DFT-r2SCAN predicts that HgMgS₂ (space group P3m1, #156) has a V/N of 24 Å³/atom.